Simulation summary

Task: estimate the rSCAN result for TiAlGe [P-62m].
Answer: electronic density of states near the Fermi level (within about 0.2 eV) 0.455 states/eV per atom, spin polarization ratio near the Fermi energy 9.68 % and largest on-site spin moment 0.459 Bohr magnetons